DFT results

When CsAgHfSe<sub>3</sub> (Cmcm, orthorhombic) is calculated with r2SCAN+rVV10, the net magnetic moment is 0.0 μB/atom. When Ba<sub>2</sub>ZnH<sub>2</sub>O<sub>2</sub> (I4/mmm, tetragonal) is calculated with HSE06, the net magnetic moment is 0.0 μB/atom. We ran r2SCAN on Pd2SeBr2 (I-4m2) and found that its net magnetic moment is 0.0 μB/atom. When In2Ti5O11 (P21/m) is calculated with r2SCAN+U+rVV10, the net magnetic moment is 0.0 μB/atom. We ran PBEsol on CsSc<sub>4</sub>Se<sub>6</sub> (P2/m, monoclinic) and found that its net magnetic moment is 0.0 μB/atom. When Rh<sub>4</sub>CuZn<sub>5</sub> (P4/m, tetragonal) is calculated with r2SCAN, the net magnetic moment is 0.0 μB/atom. When CALYO (CaYAlO<sub>4</sub>) (I4mm, tetragonal) is calculated with r2SCAN, the net magnetic moment is 0.0 μB/atom. When HgCdTe2 (P42/m) is calculated with r2SCAN+rVV10, the net magnetic moment is 0.0 μB/atom. We ran r2SCAN on RbCu<sub>2</sub>VSe<sub>2</sub>S<sub>2</sub> (Ama2, orthorhombic) and found that its net magnetic moment is 0.0 μB/atom. When LiLa2I3 (I4/mmm) is calculated with r2SCAN+rVV10, the net magnetic moment is 0.0 μB/atom. When Cu<sub>2</sub>Ni<sub>2</sub>TeO<sub>6</sub> (C2/m, monoclinic) is calculated with r2SCAN+U, the net magnetic moment is 0.0 μB/atom. We ran r2SCAN on Hf<sub>3</sub>Mo<sub>5</sub>Si<sub>4</sub> (Pm, monoclinic) and found that its net magnetic moment is 0.0 μB/atom. When AlCrO<sub>3</sub> (C2/c, monoclinic) is calculated with HSE06, the net magnetic moment is 0.0 μB/atom. We ran r2SCAN on La<sub>5</sub>YIr<sub>3</sub> (Cm, monoclinic) and found that its net magnetic moment is 0.0 μB/atom. When ordered TaRu<sub>2</sub>Sn<sub>0.5</sub>Ge<sub>0.5</sub> (P-3m1, trigonal) is calculated with r2SCAN, the net magnetic moment is 0.0 μB/atom. We ran r2SCAN on ScCoGe (I4/mmm, tetragonal) (remark: the magnetic order is undecided) and found that its net magnetic moment is 0.3 μB/atom. We ran r2SCAN+rVV10 on Ta<sub>17</sub>S<sub>2</sub> (I4/mmm, tetragonal) and found that its net magnetic moment is 0.0 μB/atom. When Nb5C2 (C2/c) is calculated with r2SCAN, the net magnetic moment is 0.0 μB/atom. When NaSr<sub>2</sub>Y<sub>3</sub>Ag<sub>3</sub>Te<sub>9</sub> (Pnma, orthorhombic) is calculated with r2SCAN, the net magnetic moment is 0.0 μB/atom. We ran r2SCAN on CdBe<sub>4</sub>Te<sub>5</sub> (I-4, tetragonal) and found that its net magnetic moment is 0.0 μB/atom. When TmCuO2 (R-3m) is calculated with r2SCAN (remark: 4f moments left out), the net magnetic moment is 0.0 μB/atom. When Hf4MoN5 (I4/m) is calculated with r2SCAN (remark: the magnetic order is undecided), the net magnetic moment is 0.0 μB/atom. We ran r2SCAN on NiPd<sub>2</sub>Si<sub>3</sub> (Pnma, orthorhombic) and found that its net magnetic moment is 0.0 μB/atom. We ran r2SCAN+rVV10 on KPtVO<sub>4</sub> (C2/m, monoclinic) and found that its net magnetic moment is 0.0 μB/atom.